Simulation summary

When Ti at the Σ9 (221)[1-10] symmetric tilt boundary in body-centred cubic Mo (sitting substitutionally on Mo positions, solute excess counted as 3.36 solute atoms per nm²) is calculated with DFT (r2SCAN), the shortest Ti-Mo distance is 2.71 Å, the Bader charge of the Ti solute is 1.26 e and the expansion normal to the boundary, relative to the clean one is 0.00 Å.